crystal & symmetry & functional & Voigt–Reuss–Hill shear modulus [GPa] & E$_{Hill}$ [GPa] \\
\hline
Pd3PtNi8 & C2/m & EAM (force field) & 58.71 & 158.3 \\